* BeTiO3 (R3c): r²SCAN density 3.84 g/cm³, energy above competing phases 142 meV/atom, cohesive energy 6.45 eV/atom
* Li2AuAlAs2 (Ibam): r2SCAN+rVV10 formation energy -0.55 eV per atom